DFT results

| compound | symmetry | case | theory | remark | highest zone-center phonon [cm⁻¹] |
|---|---|---|---|---|---|
| ordered K0.5Na0.5TaO3 | P4/mmm, No. 123 | - | DFT (PBE) | without LO-TO splitting | 847 |
| ordered Sn0.2Si0.8C | I-4m2, No. 119 | -1.5% (001) biaxial strain | DFT (PBE) | without LO-TO splitting | 885 |